{"formula": "tetragonal Mn₂CoGa", "sg": "P4/mmm, tetragonal", "xc": "DFT (PBEsol)", "crystal density [g/cm3]": 8.134, "average nearest-neighbour interatomic distance [Å]": 2.516, "unit cell dimension a [Å]": 3.967, "c-axis length [Å]": 3.095, "average Co-site bond length (12 nearest neighbors) [Å]": 2.612}